Simulation summary

crystal  symmetry  case  method  remark  result
V3Pd4  P6/mmm  -  HSE06 hybrid DFT  -  density of states within about 0.2 eV of the Fermi level 0.680 states/eV per atom
WTiSi3C5  P3m1  -1.6% uniaxial strain parallel to [11-20]  HISS  doubtful: the cells may differ in a second way, such as a distortion that only some of them made, so their differences needn't come from the stated change  density of states within about 0.2 eV of the Fermi level 0.135 states/eV per atom; energy relative to the unstrained cell -0.336 meV/atom; uniaxial stress, positive in tension -4.474 GPa
Rh3Hg2Sb  P-3m1  -  r2SCAN meta-GGA  -  density of states within about 0.2 eV of the Fermi level 0.684 states/eV per atom
TaO  P4/nmm  +1.2% uniaxial strain parallel to [001]  DFT-LDA  -  density of states within about 0.2 eV of the Fermi level 0.600 states/eV per atom; mean Fermi velocity 4.258 10⁵ m/s; energy relative to the unstrained cell 1.450 meV/atom; uniaxial stress, positive in tension 3.235 GPa
Ca3Al4Zn2  P-62m  on the lattice of Ca3Al4Sn2  WC  doubtful  density of states within about 0.2 eV of the Fermi level 0.456 states/eV per atom
Ir2Ag  I4/mmm  -  WC  -  density of states within about 0.2 eV of the Fermi level 0.857 states/eV per atom; mean Fermi velocity 3.625 10⁵ m/s
ZrPdGe  P63mc  -  MVS  -  density of states within about 0.2 eV of the Fermi level 0.271 states/eV per atom
Co2AgSi2  P4/mbm  -  LAK  -  density of states within about 0.2 eV of the Fermi level 0.297 states/eV per atom
CaGaSiN  P4/nmm  -  MS-PBEl  -  density of states within about 0.2 eV of the Fermi level 0.159 states/eV per atom
ordered Ta0.5Nb1.5CAs  P3m1  -  HSE06 hybrid DFT  -  density of states within about 0.2 eV of the Fermi level 0.278 states/eV per atom
K3P  P6/mmm  -  r²SCAN+D3(BJ)  -  density of states within about 0.2 eV of the Fermi level 0.600 states/eV per atom; mean Fermi velocity 1.139 10⁵ m/s
Ca2Sn2SiP  P4mm  -  HSE06 hybrid DFT  -  density of states within about 0.2 eV of the Fermi level 0.319 states/eV per atom